According to LDA, VMoS2Se2 [P-6m2] (at 3 GPa) has a calculated band gap of 0.0 eV.
At the PET-MAD-S 1.6 (machine-learned potential) level, LaTiAl4 [P6/mmm] shows a volume of 20 Å³ per atom.
According to MACE-MPA-0 (machine-learned potential), Zr2TiVSi8 [P2] has a shear modulus (Hill average) of 88.51 GPa and a Young's modulus (Hill average) of 221.6 GPa.
At the LDA level, Ge2N2O [Cmc2_1] (remark: doubtful: it includes the strain energy of another functional's geometry) shows a formation energy of -0.8 eV per atom.